DFT results

Pd3Ba4Si5 (space group #25) by r2SCAN, from the Fermi surface -> mean plasma frequency 2.24 eV
ordered CuSe0.25S0.75 (space group #166) by r2SCAN+rVV10, from the Fermi surface -> mean plasma frequency 3.84 eV
LuCo3B2 (space group P6/mmm) by PBEsol, from the Fermi surface -> mean plasma frequency 4.46 eV
YIrGe2 (space group Immm) by r2SCAN, from the Fermi surface -> mean plasma frequency 3.24 eV